* Hf1 Pt4 S10 (C2/m): WC calculated bandgap energy 0.71 eV
* Al3 As5 Ga2 (R3m), using the Ga$_{2}$Al$_{3}$P$_{5}$ cell parameters: HSE06 hybrid DFT calculated bandgap energy 1.75 eV